{"compound": "Ir(111) clean surface", "system": "reaction AlCl3 → AlCl2* + Cl* (dissociative adsorption), 1.02 nm² cell", "method": "r2SCAN+rVV10", "transition-state interatomic distance of the Al–Cl bond broken in the reaction [Å]": 2.67, "lower-bound estimate of the transition structure's imaginary frequency [cm-1]": 120}
{"compound": "AlN(10-10) surface with one terminal Al-F bond per top-layer Al and one terminal N-H bond per top-layer N", "system": "etch step *AlF + HCl(g) → *AlF-Cl + H (on 1 N) (HCl splitting its H-Cl bond), 0.93 nm² cell", "method": "r2SCAN+rVV10", "Al-Cl distance at the transition state (a bond that the reaction forms) [Å]": 2.37, "chlorine–hydrogen separation in the transition state for the bond that breaks [Å]": 1.45, "TS imag. freq. (lower limit) [cm-1]": 650}
{"compound": "Cl-covered NiAl(110) (6.5 Cl/nm² on the terrace)", "system": "etch step *AlCl + *Cl → AlCl2(g) (the Al is an adatom, and takes Cl from the terrace), 0.92 nm² cell", "method": "r2SCAN+rVV10", "aluminum-chlorine distance in the transition-state geometry, for the bond that forms [Å]": 2.71, "Al-Cl distance at the transition state, a bond that the reaction breaks, shorter of two [Å]": 2.41, "Al–Cl distance at the saddle point, longer of two bonds broken by the reaction [Å]": 2.92, "nickel-chlorine distance in the transition-state geometry, for the bond that breaks [Å]": 2.69, "lower-bound estimate of the imaginary harmonic frequency at the transition state [cm-1]": 105}